Computed values

| crystal | system | method | remark | result |
|---|---|---|---|---|
| α-cristobalite SiO₂(101) with a surface Si–CH₃ density of 4.9 nm⁻² | W atom (in F5W; bonded to 5 F, and to C of the surface) of reacted WF6 (split into CH3F5W (with CH3 from the slab, with no bond to the surface) and F (on Si)), surface coverage 0.61 nm⁻² | r2SCAN+rVV10 | other products may be lower | distance from W to its nearest bonded F neighbour 1.85 Å; largest bond length d(W–F) 1.86 Å; tungsten–carbon bond distance to the surface 2.11 Å; z coordinate relative to the highest non-hydrogen atom of the slab without adsorbate 1.6 Å |
| a-InGaZnO₄ (low density, 5.24 g/cc) | O atom (bonded to 2 Ga and 1 Zn; 3.04 Å from the defect) at an O vacancy holding one H (charge -1; as H on metal; the missing O was bonded to 1 In, 1 Ga and 1 Zn; nearest metals Zn at 1.5 Å, Ga at 1.9 Å, In at 2.2 Å, Zn at 2.7 Å and In at 3.1 Å) | LAK on r2SCAN geometries | such values missed their lab check; a learned potential made the glass; metals trap two of the electrons, and in HSE06 such forms are almost never as stable as charge +1 | electric quadrupole coupling constant C_Q of the O-17 nucleus 4.82 MHz |
| baddeleyite-type HfO₂ | Ru hopping between interstitial positions, path: the lowest for long-range travel within one plane, charge +1 | PBEsol | not checked against measurements | migration energy ΔE_m 3.13 eV; migration volume (positive if pressure raises the barrier) 14.6 Å3 |
| Si | substitutional Sb atom complexed with interstitial N, Cs geometry, charge q = +1 | r2SCAN | - | mean N–Si distance over 3 neighbors of the defect N atom in a 64-site cell with one k-point 1.739 Å; total spin magnetic moment 1 μ_B |
| isolated Mo adatom on Ru(0001) with 25% Ir in the top layer | - | r2SCAN+rVV10 | not checked against measurements; the added element's arrangement is assumed | hopping barrier along the easiest diffusion direction 0.669 eV |